Formula & Space group & System & measured & Method & Remark & Conduction band minimum below the vacuum level [eV] \\
\hline
boron nitride & Fmm2 & freestanding sheet, thickness of 5 layers & BN (cubic, F-43m): electron affinity -0.3 eV & HSE06@PBE & - & 1.02 \\
wurtzite cadmium sulfide(11$\bar{2}$0) surface & P6$_3$mc & 8.4 Å thick film & CdS (P63mc): electron affinity 4.5 eV (n-type) & HSE06 & - & 3.95 \\
gallium telluride & - & freestanding sheet & - & HSEsol & - & 3.62 \\
CsCl-type potassium chloride(110) surface & - & 15.9 Å thick film & KCl (Fm-3m): electron affinity 0.4 eV & r2SCAN+D4 & - & 0.71 \\
Pb$_3$S$_2$Se(11$\bar{2}$0) surface & P$\bar{3}$m1 & 8.4 Å thick film & - & PBE & - & 3.34 \\
YSc$_2$In$_3$N$_6$ (yttrium scandium indium nitride) & C2/m & (100) surface plane, 20.9 Å thick film & - & PBEsol & - & 2.97 \\
PtSSe & P21/m & sheet, 2 layers & - & LDA & - & 4.94 \\
gallium selenide & - & neutral $\mathrm{V_{Se}}$ center in a sheet, simulation box of 32 atoms & - & HSE06 & doubtful & 3.70 \\
stishovite (silica) & P4$_2$/mnm & (100) surface plane, 10.6 Å thick film & SiO2 (phase not stated): electron affinity 0.9 eV & RPBE & - & 3.86 \\
zinc oxide & - & thin (10$\bar{1}$0)-oriented layer, with a thickness of about 14 Å & - & r2SCAN & - & 4.81 \\
ordered In$_{0.5}$Al$_{0.5}$N(110) surface & I$\bar{4}$2d & 8.4 Å thick film & - & PBE0@PBE & - & 3.85 \\
paraguanajuatite (bismuth selenide) & - & freestanding sheet, 1-layer & - & PBE0@PBE & - & 4.60 \\